- Sc<sub>2</sub>AlF<sub>9</sub> [P-3m1], electron transport: r2SCAN with spin–orbit coupling (remark: The electrons are so heavy that they may hop rather than move in bands, which the calculation assumes) 900 K Seebeck coefficient when doped to 1e+18 carriers per cubic centimeter -902 μV/K, 900 K Seebeck coefficient when doped to 1e+19 carriers per cubic centimeter -704 μV/K, 900 K Seebeck coefficient when doped to 1e+20 carriers per cubic centimeter -505 μV/K, 900 K Seebeck coefficient when doped to 1e+21 carriers per cubic centimeter -306 μV/K
- LuBiO<sub>3</sub> [R3c], electron transport: r2SCAN with spin–orbit coupling 900 K Seebeck coefficient when doped to 1e+18 carriers per cubic centimeter -711 μV/K, 900 K Seebeck coefficient when doped to 1e+19 carriers per cubic centimeter -512 μV/K, 900 K Seebeck coefficient when doped to 1e+20 carriers per cubic centimeter -316 μV/K, 900 K Seebeck coefficient when doped to 1e+21 carriers per cubic centimeter -135 μV/K
- InGa3N4 [P-43m], electrons: r2SCAN with spin–orbit coupling 900 K Seebeck coefficient when doped to 1e+18 carriers per cubic centimeter -386 μV/K, 900 K Seebeck coefficient when doped to 1e+19 carriers per cubic centimeter -200 μV/K, 900 K Seebeck coefficient when doped to 1e+20 carriers per cubic centimeter -71 μV/K
- CaHfSiO<sub>5</sub> [C2/c], hole transport: r2SCAN with spin–orbit coupling 900 K Seebeck coefficient when doped to 1e+18 carriers per cubic centimeter 804 μV/K, 900 K Seebeck coefficient when doped to 1e+19 carriers per cubic centimeter 606 μV/K, 900 K Seebeck coefficient when doped to 1e+20 carriers per cubic centimeter 407 μV/K, 900 K Seebeck coefficient when doped to 1e+21 carriers per cubic centimeter 210 μV/K
- Li<sub>2</sub>CeN<sub>2</sub> [P-3m1], electron transport: r2SCAN with spin–orbit coupling (remark: The undoped crystal's own electrons and holes change the coefficient by 10 μV/K or more up to 10¹⁹ per cm³ at 900 K, and the second set's often at heavier doping and lower temperature too. Those values hang on the gap, and on giving electrons and holes the same relaxation time. r2SCAN usually makes a gap too narrow. HSE06 gives these bands a gap of 2.68 eV; The electrons are so heavy that they may hop rather than move in bands, which the calculation assumes) 900 K Seebeck coefficient when doped to 1e+18 carriers per cubic centimeter -23 μV/K, 900 K Seebeck coefficient when doped to 1e+19 carriers per cubic centimeter -681 μV/K, 900 K Seebeck coefficient when doped to 1e+20 carriers per cubic centimeter -500 μV/K, 900 K Seebeck coefficient when doped to 1e+21 carriers per cubic centimeter -301 μV/K
- BaNbF7 [P21/m], hole transport: r2SCAN with spin–orbit coupling (remark: The holes are so heavy that they may hop rather than move in bands, which the calculation assumes) 900 K Seebeck coefficient when doped to 1e+18 carriers per cubic centimeter 871 μV/K, 900 K Seebeck coefficient when doped to 1e+19 carriers per cubic centimeter 672 μV/K, 900 K Seebeck coefficient when doped to 1e+20 carriers per cubic centimeter 474 μV/K, 900 K Seebeck coefficient when doped to 1e+21 carriers per cubic centimeter 276 μV/K
- Sr<sub>2</sub>Sb<sub>2</sub>O<sub>2</sub>S<sub>3</sub> [C2/m], hole transport: r2SCAN with spin–orbit coupling 900 K Seebeck coefficient when doped to 1e+18 carriers per cubic centimeter 636 μV/K, 900 K Seebeck coefficient when doped to 1e+19 carriers per cubic centimeter 441 μV/K, 900 K Seebeck coefficient when doped to 1e+20 carriers per cubic centimeter 253 μV/K, 900 K Seebeck coefficient when doped to 1e+21 carriers per cubic centimeter 103 μV/K
- Y<sub>3</sub>NTe<sub>3</sub> [P2<sub>1</sub>/c], hole transport: r2SCAN with spin–orbit coupling 900 K Seebeck coefficient when doped to 1e+18 carriers per cubic centimeter 555 μV/K, 900 K Seebeck coefficient when doped to 1e+19 carriers per cubic centimeter 360 μV/K, 900 K Seebeck coefficient when doped to 1e+20 carriers per cubic centimeter 181 μV/K, 900 K Seebeck coefficient when doped to 1e+21 carriers per cubic centimeter 63 μV/K
- Ca<sub>6</sub>Si<sub>2</sub>NF [Fm-3m], electron transport: HSE06 with spin–orbit coupling 900 K Seebeck coefficient when doped to 1e+18 carriers per cubic centimeter -221 μV/K, 900 K Seebeck coefficient when doped to 1e+19 carriers per cubic centimeter -321 μV/K, 900 K Seebeck coefficient when doped to 1e+20 carriers per cubic centimeter -156 μV/K
- Ti<sub>3</sub>O<sub>3</sub>N<sub>2</sub> [Cmcm], hole transport: HSE06 with spin–orbit coupling 900 K Seebeck coefficient when doped to 1e+18 carriers per cubic centimeter 639 μV/K, 900 K Seebeck coefficient when doped to 1e+19 carriers per cubic centimeter 442 μV/K, 900 K Seebeck coefficient when doped to 1e+20 carriers per cubic centimeter 252 μV/K, 900 K Seebeck coefficient when doped to 1e+21 carriers per cubic centimeter 116 μV/K
- Ba<sub>2</sub>Ta<sub>6</sub>O<sub>15</sub>(TeO<sub>3</sub>)<sub>2</sub> [C2/m], hole transport: r2SCAN with spin–orbit coupling 900 K Seebeck coefficient when doped to 1e+18 carriers per cubic centimeter 816 μV/K, 900 K Seebeck coefficient when doped to 1e+19 carriers per cubic centimeter 618 μV/K, 900 K Seebeck coefficient when doped to 1e+20 carriers per cubic centimeter 419 μV/K, 900 K Seebeck coefficient when doped to 1e+21 carriers per cubic centimeter 220 μV/K
- kalicinite (KHCO<sub>3</sub>), hole transport: HSE06 with spin–orbit coupling (remark: The holes are so heavy that they may hop rather than move in bands, which the calculation assumes) 900 K Seebeck coefficient when doped to 1e+18 carriers per cubic centimeter 799 μV/K, 900 K Seebeck coefficient when doped to 1e+19 carriers per cubic centimeter 601 μV/K, 900 K Seebeck coefficient when doped to 1e+20 carriers per cubic centimeter 402 μV/K, 900 K Seebeck coefficient when doped to 1e+21 carriers per cubic centimeter 201 μV/K